DFT results

| compound | symmetry | system | theory | remark | result |
|---|---|---|---|---|---|
| α-quartz SiO$_2$ | P3$_2$21, trigonal | Pb substituting for Si, charge -1, spin 1/2, about C1 symmetry, nucleus: O with 1 Si at 1.58 Å and 1 Pb at 2.10 Å, 2.1 Å from the atom with the most spin | DD-PBE0 on HSE06 geometries | - | isotropic hyperfine parameter a for ¹⁷O -78.4 MHz; anisotropic part b of the ¹⁷O hyperfine interaction (A∥ = a$_{iso}$ + 2b) -17.6 MHz; ¹⁷O quadrupole coupling constant -4.11 MHz; spin density integrated over the atom's Voronoi cell 0.100 electrons |
| a single Os adatom on Cu(111) | - | - | r2SCAN+rVV10 | - | distance to the closest Cu atom at the energetically most favorable site 2.35 angstrom; adsorption height at the most stable site, measured from the clean surface's topmost atom 1.78 angstrom; Bader charge at the preferred adsorption site -0.15 e; Hirshfeld spin moment (absolute value) of the adsorbed atom at its global-minimum adsorption site 2.58 μ_B; hcp-hollow energy minus fcc-hollow energy 0.016 eV |
| amorphous In-Ga-Zn oxide (In:Ga:Zn = 3:2:1) | - | 102 O atoms, defect-free, quenched sample 6 | r2SCAN with semicore states | such values missed their lab check; a learned potential made the glass | average absolute nuclear quadrupole coupling constant C_Q of ¹⁷O across all sites 3.93 MHz; ¹⁷O QCC C_Q (mean magnitude over the 56 oxygen atoms coordinated to 3 metal centers) 5.04 MHz; ¹⁷O QCC C_Q (mean magnitude over the 44 oxygen atoms coordinated to 4 metal centers) 2.60 MHz |
| Zr-substituted Pt(111) (one host atom replaced in the top layer) | - | - | r2SCAN+rVV10 on rescaled rev-vdW-DF2 geometries | the same calculation in rev-vdW-DF2 missed its lab check on pure metals | formation energy of substitutional Zr on the Pt site (referenced to the elemental solids) -4.13 eV; seg. energy (ref. like site at depth 4.6 Å, negative favors this site) 0.53 eV |